Simulation summary

r2SCAN ΔSCF on r2SCAN+rVV10 geometries run on α-cristobalite SiO2(101) with 4.9 Q³ silanols/nm², C atom (in C4H15HfN2O3Si; bonded to 3 H and N; C-N 1.47 Å; one of 3 alike) of the adsorbed product of the step Hf-O-H* + SiH(NMe2)3 → Hf-O-SiH(NMe2)2* + HNMe2 (earlier: HfCl4 binds at O-H and loses Cl as HCl, then H2O replaces the grafted group's Cl with OH, releasing HCl (three times)), θ = 0.61 nm⁻² (remark: its lab check passed, but had no case like this; the product may have lower forms) finished: core-level C 1s binding energy (from the vacuum level of the adsorbate-free surface, calibrated to one measured line) = 291.74 eV